DFT results

| Formula | Space group | Method | Computed band gap [eV] |
|---|---|---|---|
| SrB₂O₃F₂ | P321, No. 150 | HSE | 9.04 |